Computed values

compound; symmetry; system; theory; result
(010)-oriented NiPdSr₂As₄ surface; Amm2; 11.1 Å film; SevenNet-l3i5 (machine-learned potential); surface energy 0.60 J/m²
CuScB; Cmcm; neutral B vacancy, 30-atom cell; r²SCAN; density of states within about 0.4 eV of the Fermi level 0.376 states/eV per atom